r²SCAN predicts that Ir4Si2Y (P42/mnm) has a mean Bader effective charge Q_B of Y of 1.83 e, a mean Bader effective charge Q_B of Ir of -0.95 e and a mean Bader effective charge Q_B of Si of 0.99 e.
r2SCAN+U gives RbCdPuBr6 (P-31c) a mean Bader effective charge Q_B of Rb of 0.88 e, a mean Bader effective charge Q_B of Cd of 1.11 e, a mean Bader effective charge Q_B of Pu of 1.97 e and a mean Bader effective charge Q_B of Br of -0.66 e.